Calculated properties

## SrMnRhGe2(1 0 0) (I-4m2), 8.2 Å thick film
hybrid DFT (HSE06) results
theoretical bandgap energy: 0.00 eV

## Nb6Mo5Al(0 0 1) (Immm), 13.6 Å thick film
hybrid DFT (HSE06) results
theoretical bandgap energy: 0.00 eV

## MoNiAu2 (P4mm), (110) surface, 3.9 Å film
hybrid DFT (HSE06) results
theoretical bandgap energy: 0.00 eV

## PdCuSn2 (P-3m1)
hybrid DFT (HSE06) results
theoretical bandgap energy: 0.00 eV

## vanadium nitride(1 1 0) (I41md), 4.7 Å thick film
r2SCAN+rVV10 results
theoretical bandgap energy: 0.25 eV
observed: bulk VN (NaCl type, Fm-3m): band gap 0 eV (a metal, no gap)

## VNi2Ga(1 0 0) (I4/mmm), 3.9 Å thick film
hybrid DFT (HSE06) results
theoretical bandgap energy: 0.00 eV

## V3B3C(0 0 1) (Cmcm), 7.4 Å thick film
hybrid DFT (HSE06) results
theoretical bandgap energy: 0.00 eV

## magnesium bismuthide(0001) (R-3c), 11.5 Å thick film
r2SCAN-L results
theoretical bandgap energy: 0.77 eV
observed: Mg3Bi2 (amorphous): optical gap 0.15 eV (film, possibly lowered by composition fluctuations, optical measurements)

## BaPd2Sb2, (100)-oriented film, thickness: approx. 7 Å
HSEsol results
theoretical bandgap energy: 0.00 eV

## Co4P4Te3Se (Pc)
SOGGA results
theoretical bandgap energy: 0.20 eV

## Hf2N2O(0 1 0) (P21/m), 6.8 Å thick film
hybrid DFT (HSE06) results
theoretical bandgap energy: 2.98 eV

## Yb2NbAsO8 (I-4m2)
r2SCAN0 results
remark: 4f levels left out
theoretical bandgap energy: 7.10 eV